We ran rev-vdW-DF2 on TiTeSe2S2 (P-1) (remark: doubtful: it includes the strain energy of another functional's geometry) and found that its formation energy is -0.6 eV per atom.
We ran PET-OMat-S (machine-learned potential) on SrAu₂GeSn (Imm2, No. 44) and found that its formation energy is -0.5 eV per atom.
When ordered MoS₀.₅Se₁.₅ (C2/m, No. 12) is calculated with HSE06+D3(BJ), the formation energy is -0.8 eV per atom.
When Al₂VTi₃C₂ (P3m1, No. 156) is calculated with HSE06, the formation energy is -0.8 eV per atom.
We ran PBEsol on InLuYF₇ (Amm2, No. 38) and found that its formation energy is -3.6 eV per atom.
We ran SCAN+rVV10 on MgZr₄SiC₂ (P6̄m2, No. 187) (remark: doubtful: it includes the strain energy of another functional's geometry) and found that its formation energy is -0.7 eV per atom.
When GaNiIrBa (R3m, No. 160) is calculated with PBEsol, the formation energy is -0.3 eV per atom.
When Ga₂InB₂As₅ (R3m, No. 160) is calculated with PBEsol, the formation energy is 0.1 eV per atom.
When Sb4SeTe5 (C2/m) is calculated with PBEsol, the formation energy is -0.1 eV per atom.
We ran HSE06 on ordered Ba₁.₅Sr₀.₅ZnAsSb (Pm, No. 6) and found that its formation energy is -1.0 eV per atom.
We ran HSE06 on barium pyrophosphate (C2/m, No. 12) (remark: doubtful: it includes the strain energy of another functional's geometry) and found that its formation energy is -2.9 eV per atom.
We ran LAK on AlAg₂Y₃ (P3̄m1, No. 164) (remark: doubtful: it includes the strain energy of another functional's geometry) and found that its formation energy is -0.3 eV per atom.
When VCu₂S₄ (P4̄2m, No. 111) is calculated with rVV10, the formation energy is -0.6 eV per atom.
We ran PET-MAD-S 1.6 (machine-learned potential) on W₅Ta₂ (R3̄m, No. 166) and found that its formation energy is -0.1 eV per atom.
When MoSnS₄ (Pm, No. 6) is calculated with optB88-vdW, the formation energy is -0.5 eV per atom.
We ran r2SCAN on ordered K₀.₅Na₀.₅AlSi (P4mm, No. 99) and found that its formation energy is -0.1 eV per atom.
We ran HSE06 on L10 GaTi and found that its formation energy is -0.5 eV per atom.
We ran r2SCAN on NiHf₂S₄ (Cm, No. 8) and found that its formation energy is -1.6 eV per atom.
When CrTiSe₂ (P3̄1m, No. 162) is calculated with PBEsol (remark: doubtful), the formation energy is -0.7 eV per atom.
When RbCdIrI3BrCl2 (P1) is calculated with PET-MAD-S 1.6 (machine-learned potential), the formation energy is -1.0 eV per atom.
When AgCuBa₂Ge₆ (Amm2, No. 38) is calculated with rev-vdW-DF2, the formation energy is -0.4 eV per atom.
We ran PBEsol on FeMn₂Nb₃ (P4/mmm, No. 123) and found that its formation energy is -0.1 eV per atom.
When ordered Ga₀.₇₅Al₀.₂₅As₀.₂₅Sb₀.₇₅ (Cm, No. 8) is calculated with vdW-DF-cx (remark: doubtful: it includes the strain energy of another functional's geometry), the formation energy is -0.2 eV per atom.
We ran HSE06+D3(BJ) on NbTi₂Te₂ (I4/mmm, No. 139) and found that its formation energy is -0.7 eV per atom.